DFT results

We ran r²SCAN + T-matrix on vanadium incorporated on the Si sublattice in 4H-SiC in P63mc, no. 186 (4H polytype, quasi-cubic Si site, q = -1, spin moment 2 μ_B) (remark: not checked against measurements; the defect's scattering is probably a little low; a weak resonance can come from the cell's size; leaves out scattering by the defect's spin or reorientation) and found that its resonant frequency of phonon–defect scattering is 5.2 THz.
We ran B3LYP-D4/C-PCM on the first intermediate in the aqueous cleavage of the Si-N bond of SiCl(OH)2-NHSiH3 (a cluster model of nitride with leftover Cl) by water (helped by H3PO4) (3 further explicit waters, etchant at 1 mol/L, associative path; at this point: adduct) and found that its Si–N(leaving group) distance is 1.749 Å.
When the etch step *AsH + HF(g) → F (on 2 Ga) + *AsH-H (HF splitting its H-F bond) on GaAs(100)-(2×2), ending in As dimers with one H each (1.28 nm² cell) is calculated with RPBE//r²SCAN+rVV10 (remark: not checked against measurements), the ΔE_ads before reaction (negative if bound) is -0.06 eV and the E(product) − E(separated reactants) is -0.09 eV.
We ran r2SCAN on an O atom (bonded to 1 In, 1 Ga and 2 Zn; 3.26 Å from the defect) at interstitial H (charge +1; as a hydroxyl; nearest metals Zn at 2.3 Å, Zn at 2.4 Å, In at 2.6 Å, Zn at 2.7 Å and Ga at 2.9 Å) in low-density amorphous structure of InGaZnO4 at 4.75 grams per cubic centimetre (remark: not checked against measurements; a learned potential made the glass; without the cell's charged background, about 0.2 eV higher per unit of positive charge; with the core hole its sign may differ) and found that its initial-state contribution to the O 1s binding energy shift from the average over O atoms in the defect-free film is 0.46 eV and its ΔE_B(O 1s, initial state) with respect to the same site in the defect-free cell is 0.13 eV.